Calculated properties

[r²SCAN+rVV10//rev-vdW-DF2] Ru(Me-amd)(CO)2 adsorbed on Ru(10-11), Me-amd: N,N'-dimethylacetamidinate (remark: the same calculation in rev-vdW-DF2 missed its lab check): formation energy relative to Ru(s), CH4(g), NH3(g), H2O(g) and H2(g) = 5.17 eV
[HSE06] fluorine incorporated in place of oxygen in an amorphous In-Zn-O network (In-to-Zn ratio of 5 to 1), at an O site with original In–O bond lengths of 2.04, 2.11 and 2.15 Å, E_F at the CBM, referenced to ½F2 and ½O2 (remark: a learned potential made the glass; not checked against measurements; one site in one model; in a larger cell the conduction band may take its electrons; includes a lasting rearrangement of the glass): charged-state formation energy (q = -1) = 1.74 eV
[r²SCAN+rVV10//rev-vdW-DF2] CH3C(CH)NCHCHNC(CH3)CH3 adsorbed on Al/Ni-terminated NiAl(110) (remark: the same calculation in rev-vdW-DF2 missed its lab check): reaction energy to form it from the gases CH4, NH3 and H2 = 9.05 eV
[r2SCAN] a-InGaZnO (In:Ga:Zn = 1:4:1) with one O atom replaced by N, at an O site with original Ga–O bond lengths of 1.83, 1.87 and 1.97 Å, E_F at the CBM, referenced to ½N2 and ½O2 (remark: a learned potential made the glass; not checked against measurements, and a related check on crystals missed; a single hole may be bound too weakly; one site in one model): charged-state formation energy (q = 0) = 4.76 eV
[HSE06] interstitial O in a-InGaZnO4 at a reduced density of 5.24 g/cm³, site giving a peroxo group in the 0 state, bound through one O to two In at 2.14 and 2.15 Å and through the other to Zn at 2.04 Å and In at 2.28 Å, E_F at the CB edge, μ_O taken from ½O2 (remark: a learned potential made the glass; not checked against measurements, and a related check on crystals missed; one site in one model): charged-state formation energy (q = 0) = 0.97 eV
[r2SCAN] fluorine incorporated in place of oxygen in an amorphous In-Zn-O network (In-to-Zn ratio of 2 to 1), O site, pre-defect bonds 1.89/1.98 Å to Zn and 2.15/2.18 Å to In, E_F = E_C, vs. ½F2 and ½O2 (remark: a learned potential made the glass; not checked against measurements; one site in one model): charged-state formation energy (q = +1) = -1.37 eV
[r²SCAN+rVV10//rev-vdW-DF2] c-CCHCH(O)CHCHCH/Ir(111) (remark: the same calculation in rev-vdW-DF2 missed its lab check): reaction energy to form it from the gases H2O, CH4 and H2 = 6.62 eV
[r²SCAN+rVV10//rev-vdW-DF2] SiClI on the Ni/Si-terminated (111) surface of NiSi (remark: the same calculation in rev-vdW-DF2 missed its lab check; the surface itself rearranges; a bond is so stretched that an adsorbate may be little more than its pieces; some starts fell apart, so it may be short-lived): formation energy w.r.t. HCl(g) + SiH4(g) + HI(g) + H2(g) = -3.08 eV
[HISS] In_Al defect near the interface between amorphous Al2O3 and the amorphous InGaZnO4 beneath it, 0.8 Å into the amorphous Al2O3 from interface 1, at a site bonded to 4 O, Fermi level at the VBM of amorphous InGaZnO4, against tetragonal In and fcc Al (remark: one site in one model; not converged with the cell's size; a hybrid's energy for a metal is a doubtful reference; not checked against measurements): ΔH_f (q = 0) = 4.97 eV
[optB88-vdW//rev-vdW-DF2] SiClCH2CHCH2 on Si-terminated RhSi(011) in the MnP structure, indexed with b < a < c (remark: the same calculation in rev-vdW-DF2 missed its lab check): formation energy w.r.t. CH4(g) + SiH4(g) + HCl(g) + H2(g) = 0.38 eV
[rev-vdW-DF2] CH3CHCH on the Al/Ir-terminated (110) surface of IrAl (remark: this method missed its lab check): E_f (vs. CH4(g), H2(g)) = 2.12 eV
[optB88-vdW//rev-vdW-DF2] HCO adsorbed on Rh(211) (remark: the same calculation in rev-vdW-DF2 missed its lab check): reaction energy to form it from the gases CH4, H2O and H2 = 1.05 eV
[rev-vdW-DF2] CHCHCHCHC bound to the Si-terminated (210) face of TiSi (unit cell with b < c < a) (remark: this method missed its lab check): E_f (vs. CH4(g), H2(g)) = 5.13 eV
[HSE06] F at an interstitial site in amorphous In-Zn oxide (In:Zn = 1:3 at. ratio), mean over 4 sites with 1 In + 2 Zn around the defect's anion, Fermi level at the conduction band minimum, against ½F2 (remark: a learned potential made the glass; not checked against measurements): charged-state formation energy (q = -1) = -2.84 eV
[rev-vdW-DF2] CH3CCH2 adsorbed on Al-terminated Al3Ti(110) (remark: this method missed its lab check): E_f (vs. CH4(g), H2(g)) = 2.85 eV
[optB88-vdW//rev-vdW-DF2] MoN(CO) adsorbed on Mo/N-terminated β-Mo2N(001) (remark: the same calculation in rev-vdW-DF2 missed its lab check): formation energy relative to Mo(s), CH4(g), H2O(g), NH3(g) and H2(g) = 1.84 eV
[RPBE//rev-vdW-DF2] Mo(cyclo[CCHCHCHCH])CpCl2 adsorbed on Mo(110) (remark: the same calculation in rev-vdW-DF2 missed its lab check; some starts fell apart, so it may be short-lived): ΔE_form (ref. Mo(s), CH4(g), HCl(g), H2(g)) = 9.09 eV
[PBEsol on r²SCAN geometries] TaC (space group Fm-3m, no. 225), V(Ta)^{0}, chemical-potential range limited by precipitation of the pure elements or by vacancies forming spontaneously, without other compounds as competing phases (remark: not checked against measurements): E_f (Ta-rich) = 3.23 eV, E_f (C-rich) = 2.81 eV
[RPBE//rev-vdW-DF2] WH2Cp adsorbed on W(110) (remark: the same calculation in rev-vdW-DF2 missed its lab check): reaction energy of formation from solid tungsten, gaseous CH4 and gaseous H2 = 4.73 eV
[HSE06] a-InGaZnO (In:Ga:Zn = 2:1:2) with one O atom replaced by N, O site with Ga, Zn and In neighbors at 1.80, 1.96 and 2.10 Å in the pristine host, Fermi level at the CBM, relative to ½N2 and ½O2 (remark: a learned potential made the glass; not checked against measurements, and a related check on crystals missed; a single hole may be bound too weakly; one site in one model): charged-state formation energy (q = 0) = 4.72 eV
[HSE06] a-InGaZnO (In:Ga:Zn = 5:1:6) with one O atom replaced by F, at an O site with original In–O bond lengths of 2.14, 2.20 and 2.21 Å, E_F at the CBM, referenced to ½F2 and ½O2 (remark: a learned potential made the glass; not checked against measurements; one site in one model): charged-state formation energy (q = +1) = -1.69 eV
[optB88-vdW//rev-vdW-DF2] CH3NC(CH3)(O)NCH3 on Ni(111) (remark: the same calculation in rev-vdW-DF2 missed its lab check): formation energy w.r.t. CH4(g) + NH3(g) + H2O(g) + H2(g) = 4.26 eV
[HSE06] near-interface oxygen vacancy at Al2O3/4H-SiC(0001), 2.2 Å into the amorphous Al2O3 from interface 2, the C face, (000-1), of 4H-SiC against Al2O3, at a site bonded to 3 Al, Fermi level at the VBM of 4H-SiC, against O2 molecules (remark: one site in one model; not checked against measurements): ΔH_f (q = 0) = 5.98 eV
[HISS] interstitial H near the interface of amorphous Al2O3 on amorphous InGaZn4O7, 1.7 Å into the amorphous InGaZn4O7 from interface 2, bonded to 1 O at charge +1, bonded to 2 Zn at charge -1, Fermi level at the VBM of amorphous InGaZn4O7, against H2 molecules (remark: one site in one model; not checked against measurements): ΔH_f (q = 0) = 2.49 eV, ΔH_f (q = -1) = 4.50 eV